Simulation summary

r2SCAN+rVV10 run on a-SiO₂ terminated by OH at an areal density of 4.1 nm⁻², band of the torsion of OH bonded to Si (the lower in wavenumber of 2 such; one mode per cell) at the reacting site after the step O-H* + SiMe3(OEt) → O-SiMe2(OEt)* + CH4, lateral cell size 1.5 nm² (remark: not checked against measurements; one small patch, and a learned potential made the glass; the product may have lower forms) finished: infrared intensity (per cell, field normal to the surface) = 20 km/mol